crystal & symmetry & case & method & in-plane ρλ product [10⁻¹⁶ Ω m²] & ρλ along the c-axis [10⁻¹⁶ Ω m²] \\
\hline
rhombohedral BaPt$_{2}$Ni & R-3m & on the lattice of BaIr2Ni & r2SCAN & 7.351 & 89.38 \\